{"compound": "Au4FBr3", "space_group": "Cmm2", "system": "Hg substituting for Au (next to 2 Br), 1 in 16", "method": "r2SCAN+D3(BJ)", "lattice constant a [Å]": 5.820, "lattice constant b [Å]": 5.982, "lattice constant c [Å]": 11.41, "mean distance from the doped site to its 2 nearest neighbours [Å]": 2.881, "change in volume per atom [%]": 1.296}
{"compound": "plutonium palladium silicide (PuPd2Si2)", "space_group": "No. 139", "system": "(100)-oriented surface, 8.1 Å film", "method": "TASK", "remark": "not the ground state", "work function [eV]": 3.66}